First-principles data

RPBE//r2SCAN+rVV10 run on CoSi2(111) with Si–Co–Si trilayer termination and 12.8 N atoms nm⁻² adsorbed on the initially clean surface, 1.10 nm² cell (remark: a rebuilt layer, which a real surface needn't reach) finished: work function = 4.59 eV, change in work function from the unmodified surface = -0.46 eV
rev-vdW-DF2//r2SCAN+rVV10 run on rhodium (111) surface, bare before adsorption, with 8.0 × 10¹⁴ F atoms/cm² adsorbed, 0.75 nm² cell (remark: r2SCAN+rVV10 missed its lab check on level shifts; r2SCAN+rVV10's magnetism here may be an artefact) finished: work function = 7.20 eV, change in work function from the unmodified surface = 1.76 eV
rev-vdW-DF2 run on an adlayer of NiCp on Al-terminated NiAl(100), 1.49 nm² cell finished: work function (4.7 per nm²) = 3.98 eV, mean Bader charge per adsorbate (4.7 per nm²) = -1.38 e
rev-vdW-DF2//r2SCAN+rVV10 run on silver (111) surface, bare before adsorption, with 10.4 × 10¹⁴ O atoms/cm² adsorbed, 0.86 nm² cell (remark: a rebuilt layer, which a real surface needn't reach; r2SCAN+rVV10 missed its lab check on level shifts) finished: work function = 5.26 eV, change in work function from the unmodified surface = 0.53 eV
r²SCAN run on tetragonal NbAs (niobium arsenide) (space group I4_1md), unsupported 2.95-nm-thick nanosheet with (001) faces, made, 20 atomic layers, unlike faces with the top one Nb-terminated, with 8.3 F atoms/nm² adsorbed in an ordered layer on the top face (remark: this method missed its lab check on elements' work functions) finished: work function (mean of the top and bottom faces) = 5.50 eV
r2SCAN on rescaled PBEsol geometries run on cubic Ni (nickel) (space group Fm-3m), unsupported 1-nm-thick nanosheet with (111) faces, made, 5 atomic layers (remark: this method missed its lab check on elements' work functions) finished: work function = 4.85 eV
r²SCAN run on tetragonal CuAl2 (copper dialuminide) (space group I4/mcm), unsupported 1.1-nm-thick nanosheet with (100) faces, made, 11 atomic layers, both faces Al-terminated and cut 1.09 Å above the next Al layer, with 3.5 H atoms/nm² adsorbed in an ordered layer on the top face (remark: this method missed its lab check on elements' work functions; partly reconstructed from the ideal cut) finished: work function (mean of the top and bottom faces) = 4.63 eV
RPBE//r2SCAN+rVV10 run on a rearranged form of bare C54-TiSi2(001), after adsorbing 7.7 N per nm², 1.57 nm² cell (remark: a rebuilt layer, which a real surface needn't reach) finished: work function = 4.46 eV, change in work function from the unmodified surface = 0.16 eV
RPBE on rescaled r2SCAN geometries run on orthorhombic NiSi (nickel monosilicide) (space group Pnma), isolated [001] wire in vacuum, 1.51 nm in diameter,, 84 atoms per repeat, as Ni42Si42 (remark: this method missed its lab check on elements' work functions; partly reconstructed from the ideal cut) finished: work function = 4.48 eV
RPBE on rescaled r2SCAN geometries run on hexagonal TaSi2 (tantalum disilicide) (space group P6_222), unsupported 0.66-nm-thick nanosheet with (0001) faces, made, 3 atomic layers (remark: this method missed its lab check on elements' work functions) finished: work function = 4.10 eV
rev-vdW-DF2 run on OH adlayer on the Al-terminated Ni2Al3(10-11) surface, 1.21 nm² cell finished: work function (9.9 per nm²) = 3.56 eV, mean Bader charge per adsorbate (9.9 per nm²) = -0.89 e
rev-vdW-DF2 run on Si/Ti-terminated Ti5Si3(0001) with an adlayer of N atoms, 1.44 nm² cell (remark: the program warned about an electronic state) finished: work function (0.7 per nm²) = 4.57 eV, mean Bader charge per adsorbate (0.7 per nm²) = -1.76 e
rev-vdW-DF2 run on single Re atom on freestanding 1H-phase NbS2 monolayer with two S vacancies on opposite faces at nearest sites, where it lands, in a periodic sheet of 46 atoms finished: work function (on the atom's side) = 5.90 eV
RPBE on rescaled r2SCAN geometries run on cubic PtAl (space group P2_13), unsupported 1.22-nm-thick nanosheet with (100) faces, made, 10 atomic layers, both faces Al/Pt-terminated and cut 0.92 Å above the next Al/Pt layer, with 4.2 N atoms/nm² adsorbed in an ordered layer on the top face (remark: this method missed its lab check on elements' work functions) finished: work function (mean of the top and bottom faces) = 4.76 eV
PBEsol on rescaled r2SCAN geometries run on trigonal Pd2Al3 (space group P-3m1), isolated [2-1-10] wire in vacuum, 0.58 nm in diameter,, 7 atoms per repeat, as Al4Pd3 (remark: this method missed its lab check on elements' work functions) finished: work function = 4.30 eV
RPBE on rescaled r2SCAN geometries run on orthorhombic PtSi (platinum silicide) (space group Pnma), unsupported 1.68-nm-thick nanosheet with (100) faces, made, 24 atomic layers, both faces Si-terminated and cut 0.96 Å above the next Pt layer (remark: this method missed its lab check on elements' work functions) finished: work function = 4.87 eV